| Formula | Symmetry | Method | Calculated bandgap energy [eV] |
|---|---|---|---|
| Cs2ZrMo3O12 | C2/c | HSE | 5.1 |